First-principles data

compound	system	functional	remark	result
pristine Mo(110)	F atom (bonded to 3 Mo of the surface) of the adsorbed product of the step WF5* → WF4* + F* (earlier: WF6 dissociates at its bond to F), adsorbed at a surface density of 0.89 × 10¹⁴ per cm²	RPBE ΔSCF on r²SCAN+rVV10 geometries	its lab check passed, but had no case like this; the product may have lower forms	core-level F 1s binding energy (from the Fermi level, calibrated to one measured line) 684.60 eV
amorphous SiO2 with 4.1 Si-CH3 per nm²	F atom (in F2N; bonded to N; one of 2 alike) of reacted NF3 (split into CH3F2N (with CH3 from the slab, with no bond to the surface) and F (on Si)), coverage 0.69 per nm²	r²SCAN ΔSCF on r²SCAN+rVV10 geometries	its lab check passed, but had no case like this; one small patch, and a learned potential made the glass; other products may be lower	core-level F 1s binding energy (from the vacuum level of the adsorbate-free surface, calibrated to one measured line) 692.47 eV
hydroxylated wz-ZnO(0001) (5.6 μ-OH nm⁻²)	F atom (in C2F3O2; bonded to C; one of 3 alike) of the adsorbed product of the step OH* + CF3COOH → O2CCF3* + H2O, adsorbed at a surface density of 0.92 × 10¹⁴ per cm²	HSE06 ΔSCF on r²SCAN+rVV10 geometries	its lab check passed, but had no case like this; the slab has an unscreened polarization field; the slab's own field lowers the top's lines by roughly 0.2 eV against the substrate's; the product may have lower forms	core-level F 1s binding energy (from the vacuum level of the adsorbate-free surface, calibrated to one measured line) 692.15 eV
pristine (-111) facet of m-HfO2	F atom (in F5W; bonded to W, and to Hf of the surface; one of 2 alike) of reacted WF6 (split into F5W (on Hf and O) and F (on Hf)), adsorbed at a surface density of 0.76 × 10¹⁴ per cm²	r²SCAN ΔSCF on r²SCAN+rVV10 geometries	its lab check passed, but had no case like this; other products may be lower	core-level F 1s binding energy (from the vacuum level of the adsorbate-free surface, calibrated to one measured line) 689.62 eV
gaseous fluoromethane (CH3F)	F atom (bonded to C), isolated molecule	RPBE ΔSCF on r²SCAN+rVV10 geometries	-	core-level F 1s binding energy (from the vacuum level, calibrated to one measured line) 692.83 eV; core-level F 1s binding-energy shift (relative to F bonded to H in gaseous HF) -1.48 eV
bare RuAl(110)	F atom (in F5Mo; bonded to Mo, and to Al of the surface; F-Mo 2.20 Å, F-surface Al 1.83 Å; one of 2 alike) of reacted MoF6 (split into F5Mo (on Al and Ru) and F (on Al and Ru)), coverage 1.00 per nm²	PBEsol ΔSCF on r²SCAN+rVV10 geometries	its lab check passed, but had no case like this; other products may be lower	core-level F 1s binding energy (from the Fermi level, calibrated to one measured line) 684.52 eV
amorphous Al2O3 bearing 7.2 OH groups per square nanometer	F atom (bonded to Al of the surface) of reacted F2 (split into 2 × F (on Al)), adsorbed at a surface density of 0.90 × 10¹⁴ per cm²	PBEsol ΔSCF on r²SCAN+rVV10 geometries	its lab check passed, but had no case like this; one small patch, and a learned potential made the glass; the surface is metastable, as it has a lower form; other products may be lower	core-level F 1s binding energy (from the vacuum level of the adsorbate-free surface, calibrated to one measured line) 690.35 eV
bare CoSi2(111), ending in a Si-Co-Si trilayer	F atom (in F3Si; bonded to Si; one of 3 alike) of reacted SiF4 (split into F3Si (on Co) and F (on Si)), coverage 0.91 per nm²	PBEsol ΔSCF on r²SCAN+rVV10 geometries	its lab check passed, but had no case like this; other products may be lower	core-level F 1s binding energy (from the Fermi level, calibrated to one measured line) 685.12 eV